Simulation summary

Task: estimate the PBEsol result for Ta at the Σ9 symmetric tilt GB in bcc W with boundary plane (114) and tilt axis [11̄0] (with 1.17 solute atoms per square nanometre) (remark: the same calculation in r2SCAN missed its lab check).
Answer: solute segregation energy from its most stable site in bulk W to the most favourable segregation site (negative for exothermic segregation) -0.62 eV